Computed values

Mo₃WSe₂Te₆ [Cm], neutral selenium antisite on the tellurium site (site 4 of 6), 24-site supercell; r²SCAN+rVV10; average outward relaxation of the first-neighbor shell around the defect: -0.042 Å; largest host-atom relaxation distance: 0.043 Å
Sc₅Si₂Bi [Fmmm], zinc substitutional on silicon, sublattice concentration 1/8; HSE06; average DOS within approximately ±0.4 eV of the Fermi level: 0.774 states/eV per atom
TiSnPtS6 [Cm]; r²SCAN+rVV10 (remark: doubtful); hole eff. mass (directional harmonic avg.): 0.544 m_e
In₂Nb₃Hf [P1]; MACE-MPA-0 (machine-learned potential); enthalpy of formation: 0.00 eV per atom
KCNSe [P2₁/c], rubidium substitutional on potassium, sublattice concentration 1/8; PBEsol+D3(BJ) (remark: doubtful: it includes the strain energy of another functional's geometry); substitution energy E_sub: -0.05 eV
GaFe₃Ta₂ [P6₃/mmc]; r2SCAN; average DOS within approximately ±0.4 eV of the Fermi level: 0.669 states/eV per atom; spin polarisation in the vicinity of the Fermi level: 47.00 %; maximum site-projected spin moment: 2.083 μ_B
L12 Pd₃V, (111) surface plane, 4.4 Å thick; HSE06 (remark: doubtful: it includes the strain energy of another functional's geometry); γ_surf: 1.33 J/m²
NaCsPH [P3m1], (112̄0) surface plane, 5.1 Å thick; HISS; E_vac − E_VBM: 2.38 eV
Cr₅V₃ [Im3̄m]; HLE17; average DOS within approximately ±0.4 eV of the Fermi level: 0.848 states/eV per atom
Sc6ZrSe8 [I4/mmm], S substituting for Se (6-fold site), 1 in 16; optPBE-vdW; average DOS within approximately ±0.4 eV of the Fermi level: 0.567 states/eV per atom
W₂Ta₂SSe₇ [Pm]; r²SCAN+rVV10; average DOS within approximately ±0.4 eV of the Fermi level: 0.441 states/eV per atom
AgCu₃Sr₄Ba₄Sb₄ [P4̄3m]; r2SCAN; threshold energy for strong absorption (10 per micrometer): 0.775 eV; 589 nm reflectivity: 37.90 %; index of refraction n for 589 nm light: 3.135; 589 nm extinction coefficient: 1.760; index of refraction n for 193 nm light: 0.839; 193 nm extinction coefficient: 1.530
Tl₂PdBr₂Cl₄ [I4/mmm], (101) surface plane, 11.3 Å thick; PBEsol; γ_surf: 0.06 J/m²
Sn₂Pb₃Se₂Te₃ [R3m]; PET-OMat-S (machine-learned potential); mean atomic volume: 32.3 Å³/atom
Ru8Al15Sb [C2]; GAM (remark: doubtful); maximum site-projected spin moment: 0.081 μ_B
Ga₂ZnPt₂ [P4/mbm]; PBEsol; bulk modulus: 161 GPa
NiTmSb [F4̄3m]; HSE06; average DOS within approximately ±0.2 eV of the Fermi level: 2.338 states/eV per atom; spin polarisation in the vicinity of the Fermi level: -97.55 %; maximum site-projected spin moment: 1.799 μ_B
Hg₆Cd₉Te₂Se₁₃ [Cm], two dopants in close proximity; SevenNet-l3i5 (machine-learned potential); pair association energy (negative favors association): -0.052 eV
Zn₅Zr₄Sc [P4/mmm], neutral zirconium antisite on the scandium site, 40 atoms per supercell, pure elements as reference; r2SCAN; E_f: 0.19 eV
Ga₃NPAs [P3m1], neutral vacant arsenic site (site 1 of 2), 36 atoms per supercell, pure elements as reference; PBEsol; E_f: 1.84 eV
HfNi₂Si [Pmma], (001) surface plane, 18.1 Å thick; r2SCAN; electron work function: 4.06 eV
VTe₅ [Cmcm]; rVV10; mean atomic volume: 32.4 Å³/atom
ordered Cs₀.₂Rb₀.₈Br [I4/mmm]; HSE06; enthalpy of formation: -1.94 eV per atom
WTaSi [Pnma]; WC; average DOS within approximately ±0.4 eV of the Fermi level: 0.598 states/eV per atom